We ran r2SCAN+rVV10 with HSE06 band edges on the SrTiO3(100)/MoSe2(0001) interface and found that its valence offset (film less substrate) is -1.41 eV and its conduction offset (film less substrate) is 0.527 eV.